| Formula | System | Functional | Remark | Result |
|---|---|---|---|---|
| rupture of the Si–N linkage upon NH2O⁻ attack on Si(NHSiH3)2F–NHSiH3 (a molecular model of silicon nitride) in aqueous media | 3 additional explicit water molecules, 1 M etchant, associative mechanism | ωB97M-V/C-PCM//B3LYP-D4 | this method missed its lab check; the vibrations don't confirm a saddle | Gibbs free energy change at 25 °C from the separated reactants to transition state 1 (Si-O bond-forming step) 28.6 kJ mol⁻¹ |
| the aqueous cleavage of the Ge-H bond of Ge(GeH3)2(OH)-H (a cluster model of germanium) by F⁻ | 3 further explicit waters, etchant at 1 mol/L, direct path with no adduct | LC-ωPBE-D3(BJ)/SMD//B3LYP-D4 | this method missed its lab check; no saddle was found, so a constrained structure stands in for it | ΔG(TS1) vs. separated reactants (Ge-F forms, Ge-H breaks, 25 °C) 156.8 kJ mol⁻¹ |
| SiF3–CH3 + H3O⁺(aq) (Si–C acid hydrolysis, low-k OSG cluster model) | 1 further explicit water, etchant at 1 mol/L, associative path | ωB97M-V/SMD//B3LYP-D4 | this method missed its lab check; no saddle was found, so a constrained structure stands in for it; in ωB97M-V/SMD it lies below a neighboring minimum, so is no barrier from that side; with so few waters the separated reactants lie too high, so the etchant seems too reactive | Gibbs free energy change at 25 °C from the separated reactants to transition state 1 (Si-O bond-forming step) 74.4 kJ mol⁻¹ |
| the aqueous cleavage of the Si-Br bond of SiH(SiH3)2-Br (a cluster model of silicon after a halogen's etch) by water (helped by HF) | 3 further explicit waters, etchant at 1 mol/L, associative path | ωB97M-V/SMD//B3LYP-D4 | this method missed its lab check; no saddle was found, so a constrained structure stands in for it | Gibbs free energy change at 25 °C from the separated reactants to transition state 1 (Si-O bond-forming step) 31.5 kJ mol⁻¹ |
| OH⁻-mediated Ge–Si bond scission in the SiGe model cluster Ge(SiH3)2(OH)-SiH3 in water | 3 additional explicit water molecules, 1 M etchant, direct pathway without adduct formation | ωB97M-V/C-PCM//B3LYP-D4 | this method missed its lab check; no saddle was found, so a constrained structure stands in for it | G_rel(TS1) for Ge-O formation, Ge-Si scission and H transfer (T = 25 °C, separated reactants = 0) 84.3 kJ mol⁻¹ |
| oxidative attack of H2O2 on the Si–Si bond of Si(SiH3)2(OH)–SiH3 (a cluster representing silicon) in water | 3 additional explicit water molecules, 1 M etchant, stepwise oxidation | r2SCAN-D4/SMD//B3LYP-D4 | this method missed its lab check; in ωB97M-V/SMD it lies below a neighboring minimum, so is no barrier from that side | ΔG at 25 °C from the separated reactants to the first transition state (Si–O bond formation with hydrogen transfer) 63.3 kJ mol⁻¹ |
| Si–Si bond rupture by NH3 in an aqueous medium for silicon modeled as SiH3-SiH3 | 3 additional explicit water molecules, 1 M etchant, direct pathway without adduct formation | r2SCAN-D4/SMD//B3LYP-D4 | this method missed its lab check; no saddle was found, so a constrained structure stands in for it | Gibbs free energy of the first transition state (Si-N bond formation and Si-Si bond cleavage) relative to the separated reactants at 25 °C 148.6 kJ mol⁻¹ |
| Si–O bond cleavage by aqueous OH⁻ at Si(OH)2-O in the Si(OH)2O(SiH2O) ring (a cluster model of strained SiO2) | 3 additional explicit water molecules, 1 M etchant, associative mechanism | ωB97M-V/SMD//B3LYP-D4 | this method missed its lab check; in ωB97M-V/SMD it lies below a neighboring minimum, so is no barrier from that side | Gibbs free energy change at 25 °C from the separated reactants to transition state 1 (Si-O bond-forming step) 4.5 kJ mol⁻¹; G(TS3, 2 H transfers) − ΣG(isolated reactants) at 25 °C 5.0 kJ mol⁻¹ |
| reaction in which H2O2 in water oxidizes the germanium–tin bond of the GeSn model cluster GeF3-SnH3 | 3 additional explicit water molecules, 1 M etchant, stepwise oxidation | ωB97M-V/C-PCM//B3LYP-D4 | this method missed its lab check; the vibrations don't confirm a saddle | Gibbs free energy change at 25 °C from the separated reactants to transition state 1 (Sn-O bond-forming step) 40.4 kJ mol⁻¹ |
| Si–Si bond oxidation by H2O2 in water (Si(GeH3)2(OH)-SiH3 cluster model of SiGe) | 3 additional explicit water molecules, 1 M etchant, stepwise oxidation | PBE0-D3(BJ)/SMD//B3LYP-D4 | this method missed its lab check; in ωB97M-V/SMD it lies below a neighboring minimum, so is no barrier from that side | ΔG at 25 °C from the separated reactants to the first transition state (Si–O bond formation with hydrogen transfer) 69.7 kJ mol⁻¹ |
| wet-etch reaction in which aqueous H3O⁺ hydrolyzes the P-O bond of PO(OH)2-OPO(OH)2 (a molecular model of phosphosilicate glass) | 3 additional explicit water molecules, 1 M etchant, associative mechanism | ωB97M-V/C-PCM//B3LYP-D4 | this method missed its lab check; in ωB97M-V/SMD it lies below a neighboring minimum, so is no barrier from that side; probably too high, as the hydronium must stay beside the bond | ΔG at 25 °C from the separated reactants to the first transition state (P–O bond formation with hydrogen transfer) 70.9 kJ mol⁻¹ |
| F⁻-induced Si–H bond scission in the SiGe model cluster Si(GeH3)2F–H in water | 3 additional explicit water molecules, 1 M etchant, associative mechanism | PBE0-D3(BJ)/SMD//B3LYP-D4 | this method missed its lab check; no saddle was found, so a constrained structure stands in for it | Gibbs free energy change at 25 °C from the separated reactants to transition state 1 (Si-F bond-forming step) 33.8 kJ mol⁻¹ |